Calculated properties

According to HSE06, the (010) Cd2HgSeTe2 surface (Cm, monoclinic) (6.8 Å film) has an avg. NN distance r_NN of 2.682 Å, a slab thickness between the outermost nuclei of 5.040 Å and a shortest interatomic contact of 2.589 Å.

According to r2SCAN, the (010) CNbV2 surface (Cmcm, orthorhombic) (8.8 Å film) has an avg. NN distance r_NN of 2.243 Å, a slab thickness between the outermost nuclei of 7.773 Å and a shortest interatomic contact of 2.184 Å.

At the r2SCAN level, the (100) AlZnZr2 surface (I4/mmm, tetragonal) (10.7 Å film) shows an avg. NN distance r_NN of 2.907 Å, a slab thickness between the outermost nuclei of 8.718 Å and a shortest interatomic contact of 2.865 Å.

At the r2SCAN level, the (110) surface of BaAsF (Cmcm) (8.5 Å film) shows an avg. NN distance r_NN of 2.543 Å, a slab thickness between the outermost nuclei of 6.782 Å and a shortest interatomic contact of 2.470 Å.

At the r2SCAN level, the (110) L21 AlCo2Ta surface (6.2 Å film) shows an avg. NN distance r_NN of 2.493 Å, a slab thickness between the outermost nuclei of 4.290 Å and a shortest interatomic contact of 2.451 Å.

According to r2SCAN, the (001) surface of AuAgSn2 (P21/m) (14.1 Å film) has an avg. NN distance r_NN of 2.821 Å, a slab thickness between the outermost nuclei of 12.91 Å and a shortest interatomic contact of 2.760 Å.

According to PBEsol, a (100)-cut slab of Ni2SbZr2 (about 10 Å thick (on the ordered crystal's own axes), with Co for the outermost Ni) has an avg. NN distance r_NN of 2.539 Å, a z_max − z_min of the atomic positions of 8.756 Å and a minimum distance d_min from a substitution site to any atom in the rest of the slab of 2.366 Å.

According to HSE06, the (110) surface of Rb2TeO2F4 (C2/m) (5.2 Å film) has an avg. NN distance r_NN of 2.107 Å, a slab thickness between the outermost nuclei of 3.310 Å and a shortest interatomic contact of 1.804 Å.

According to HSE06+D3, a sheet of ZrPt2S2Se4 (Cm) (1 layer) has an avg. NN distance r_NN of 2.468 Å, a z_max − z_min of the atomic positions of 3.191 Å, a lattice parameter a of 3.658 Å and a unit cell dimension b of 18.27 Å.

At the r2SCAN level, the (11-20) AlC2Nb4Si surface (P-6m2, hexagonal) (6.3 Å film) shows an avg. NN distance r_NN of 2.230 Å, a slab thickness between the outermost nuclei of 4.901 Å and a shortest interatomic contact of 2.045 Å.

According to r2SCAN, the (110) La2MgZn surface (Fm-3m, cubic) (10.7 Å film) has an avg. NN distance r_NN of 3.216 Å, a slab thickness between the outermost nuclei of 8.247 Å and a shortest interatomic contact of 3.179 Å.

At the r2SCAN level, the (001) surface of Au6Ag2In (C2/m) (8.2 Å film) shows an avg. NN distance r_NN of 2.778 Å, a slab thickness between the outermost nuclei of 6.850 Å and a shortest interatomic contact of 2.758 Å.

At the HSE06 level, the (100) surface of Ba2SrCl6 (Immm) (10.1 Å film) shows an avg. NN distance r_NN of 2.999 Å, a slab thickness between the outermost nuclei of 7.785 Å and a shortest interatomic contact of 2.896 Å.

At the r2SCAN level, the (001) CuHfTi surface (P4/nmm, tetragonal) (10.6 Å film) shows an avg. NN distance r_NN of 2.704 Å, a slab thickness between the outermost nuclei of 8.349 Å and a shortest interatomic contact of 2.648 Å.

At the r2SCAN+D3(BJ) level, an atomically thin sheet of NbS8W3 (Pm, monoclinic) (1 layer) shows an avg. NN distance r_NN of 2.409 Å, a z_max − z_min of the atomic positions of 3.126 Å, a lattice parameter a of 3.222 Å and a unit cell dimension b of 11.18 Å.

At the r2SCAN level, the (110) surface of Hf2InB2 (Cmmm) (6.1 Å film) shows an avg. NN distance r_NN of 2.220 Å, a slab thickness between the outermost nuclei of 5.116 Å and a shortest interatomic contact of 1.712 Å.